Simulation summary

Calculations on Ag with r2SCAN yield an a of 4.106 Å, a density of 10.35 g/cm³, an average nearest-neighbour interatomic distance of 2.904 Å and an average distance between Ag and its 12 nearest neighbours of 2.904 Å. In experiments on it, a = 4.09 Å (fcc, 300 K, derived from recommended density) and the density is 10.5 g/cm³ (pure).
Calculations on substitutional carbon on the nitrogen site in willemite-II Si₃N₄ in I4̄3d (12.5% C doping) with r2SCAN+rVV10 (remark: doubtful: the cells may be in different spin or electronic states, so their differences needn't come from the stated change) yield a total spin magnetic moment of the cell of 1 μ_B and a largest on-site spin moment of 0.393 μ_B.